Calculated properties

C at the Σ5 (310)[001] symmetric tilt grain boundary in fcc Rh, one solute atom per 0.91 nm² by r²SCAN (remark: not checked against measurements) => ΔE_seg,FS of an interstitial solute from bulk Rh, no solute repositioning after cleavage (negative if bound) -1.37 eV
B segregant at the N-terminated Rh(111)/WC-type TaN(0001) coincidence interface, 1 solute per 1.00 nm², 16:13 surface unit cell match, twist angle 13.9°, TaN strain 1.5% and 1.5% by r²SCAN (remark: not checked against measurements; an idealized interface, with no sites tried inside the TaN; the host has moments that may be an artifact; the fracture surfaces are metastable) => bulk-to-free-surface segregation energy of an interstitial solute, bulk Rh to TaN fracture surface (negative ⇒ segregation favoured) -1.22 eV
C at the coincidence interface of Rh(111) with N-terminated TiN(111), one solute atom per 1.00 nm², matched at 16:13 surface cells, rotated by 13.9°, TiN strained by -0.4% and -0.4% by r²SCAN (remark: not checked against measurements; an idealized interface, with no sites tried inside the TiN; the host has moments that may be an artifact) => bulk-to-free-surface segregation energy of an interstitial solute, bulk Rh to TiN fracture surface (negative ⇒ segregation favoured) -0.20 eV
oxygen at the coincidence interface joining Rh(111) to a graphene bilayer, solute coverage of one atom per 0.81 nm², surface unit cells matched 13:16, relative rotation 13.9°, -1.6% and -1.6% strain on graphene by r²SCAN+rVV10 (remark: not checked against measurements; an idealized interface, with no sites tried inside the graphene; the host has moments that may be an artifact) => free-surface segregation energy from an interstitial site in bulk Rh (negative if bound) (solute on the graphene fracture surface) -0.03 eV
C at the coincidence interface of Rh(111) with bcc Ta(110), area per solute 0.75 nm², surface cell ratio 6:5, relative rotation 19.5°, residual Ta strain -0.4% / -2.4% by r²SCAN (remark: not checked against measurements; an idealized interface, with no sites tried inside the Ta; the host has moments that may be an artifact; the conductor would break within itself first) => free surface segregation energy, bulk Rh interstitial site → Rh fracture surface (negative when surface-bound) -0.74 eV
coherent Rh(111)/Ru(0001) interface doped with C, area per solute 0.75 nm², surface cell ratio 1:1, relative rotation 0°, residual Ru strain -0.6% / -0.6% by r²SCAN (remark: not checked against measurements; an idealized interface, with no sites tried inside the Ru; the host has moments that may be an artifact; the conductor would break within itself first) => free surface segregation energy, bulk Rh interstitial site → Rh fracture surface (negative when surface-bound) -0.75 eV